Crystal & Symmetry & System & Method & Volume [Å³ per atom] \\
\hline
CsKRuF6 & F-43m & - & DFT-PBE & 20.5 \\
InB3N3P & Pmm2 & - & PET-OMat-S+D3(BJ) (machine-learned potential) & 12.1 \\
CEuSeZn$_{2}$ & #156 & (0001) in-plane biaxial strain of -1% & DFT-PBE & 18.0 \\
ZrWN2 & P3m1 & - & SevenNet-0 (machine-learned potential) & 11.0 \\